Q: What does DFT (PBE) give for a two-dimensional crystal of ordered In0.5Ga0.5O (remark: doubtful)?
A: The EA is 5.56 eV.

Q: What does DFT (PBEsol) give for a two-dimensional crystal of PdSeO3 (ε_biax = -1.5% in plane)?
A: The EA is 4.11 eV.

Task: estimate the r2SCAN meta-GGA result for a two-dimensional crystal of WSSe (ε_biax = -2% in plane) (remark: doubtful).
Answer: EA 3.97 eV

Task: estimate the r2SCAN meta-GGA result for a sheet of GeSSe (-0.8% biaxial strain in its plane) (remark: doubtful).
Answer: EA 5.51 eV

Task: estimate the DFT-LDA result for a two-dimensional crystal of cadmium iodide CdI2 (ε_biax = +1% in plane).
Answer: EA 4.04 eV

Task: estimate the rSCAN result for a sheet of BiGaTe3 (remark: doubtful).
Answer: EA 4.06 eV

Q: What does DFT (PBE) give for a sheet of Bi2Te2S?
A: The EA is 4.55 eV.

Task: estimate the DFT (PBE) result for a two-dimensional crystal of Hg6Si2O7 (uniaxial ε = +2.4% along the shortest lattice translation).
Answer: EA 3.68 eV

Task: estimate the HSE06@PBE result for a two-dimensional crystal of molybdenum telluride MoTe2 (in-plane uniaxial ε = -0.8%, ⊥ shortest lattice translation).
Answer: EA 3.30 eV

Task: estimate the DFT (PBEsol) result for a two-dimensional crystal of ZrNBr (ε_biax = +1% in plane).
Answer: EA 4.73 eV

Task: estimate the rev-vdW-DF2 result for a sheet of SnGeSb4Te8 (+2% uniaxial strain along a shortest lattice vector, other dimensions held).
Answer: EA 4.41 eV

Q: What does HSE06@PBE give for a two-dimensional crystal of O3I?
A: The EA is 5.91 eV.

Q: What does DFT (PBE) give for a two-dimensional crystal of ordered Mg0.5Cd0.5Cl2?
A: The EA is 3.51 eV.

Task: estimate the DFT (PBE) result for a sheet of Bi3SbTe6.
Answer: EA 4.50 eV

Q: What does DFT (PBEsol) give for a two-dimensional crystal of Sb2SeTe2 (remark: doubtful)?
A: The EA is 4.67 eV.

Task: estimate the DFT (PBEsol) result for a two-dimensional crystal of gallium telluride GaTe (ε_biax = +3% in plane).
Answer: EA 4.05 eV

Task: estimate the HSE06 hybrid DFT result for a two-dimensional crystal of ordered Sn0.5Ge0.5S2.
Answer: EA 5.37 eV

Task: estimate the rVV10 result for a two-dimensional crystal of GeSb2Se2Te2 (remark: doubtful).
Answer: EA 5.61 eV

Q: What does DFT (PBEsol) give for a two-dimensional crystal of zirconium tin sulfide ZrSnS4 (in-plane uniaxial ε = +3%, ⊥ shortest lattice translation)?
A: The EA is 6.34 eV.

Task: estimate the LAK result for a sheet of InAlO3 (on the lattice of GaAlO3) (remark: doubtful).
Answer: EA 7.36 eV

Q: What does HSE06@PBE give for a two-dimensional crystal of Sb2Te3?
A: The EA is 4.02 eV.

Task: estimate the DFT (PBE) result for a two-dimensional crystal of tin selenide SnSe2 (ε_biax = +1% in plane).
Answer: EA 5.31 eV

Q: What does HSE06 hybrid DFT give for a two-dimensional crystal of FeGaO2Br2 (fixed FeGaO2Cl2 cell) (remark: doubtful)?
A: The EA is 4.74 eV.

Task: estimate the BLYP result for a two-dimensional crystal of SnBiSbTe4 (remark: doubtful).
Answer: EA 4.20 eV